DFT results

crystal & space group & system & method & remark & W_sep(with Pd) − W_sep(pure) per Pd atom for rigid cleavage [eV] & maximum traction under rigid separation (estimated at the r2SCAN peak-traction opening) [GPa] & estimated change in peak cohesive stress (σ_max − σ_max,pure)/σ_max,pure at the r2SCAN peak-traction opening [%] \\
\hline
cubic iridium & Fm-3m, no. 225 & decohesion at a (111) layer of palladium atoms substituting for iridium, 3.91 Pd atoms/nm² (1 per 4 primitive surface cells), charge-neutral supercell, cleaved between atomic layers 2.22 Å apart & PBEsol on rescaled r²SCAN geometries & not checked against measurements & -0.45 & 41.5 & -7.2 \\